DFT results

formula & system & theory & remark & Bader effective charge of krypton [e] & maximum displacement d$_{max}$ of any glass atom [angstrom] & energy cost of deforming the glass [eV] \\
\hline
Al$_{2}$SiO$_{5}$ in the amorphous state & one Kr atom, static geometry at the minimum-energy site of one simulation cell, centre 2.55 Å from the closest atom of the guest-free glass, closest contact Kr···O = 2.78 Å & r2SCAN+rVV10 & a learned potential made the glass & 0.01 & 0.24 & 0.20 \\
ZrSiO$_{4}$ in the amorphous state & one Kr atom, at one cell's bottleneck, in a ring of 3 Zr, 2 Si and 5 O atoms, centred 2.14 Å from the nearest atom of the undisturbed glass, closest contact Kr to O 2.56 Å, at the transition state & r2SCAN+rVV10 & a learned potential made the glass; bonds of the glass change & 0.02 & 0.56 & 1.54 \\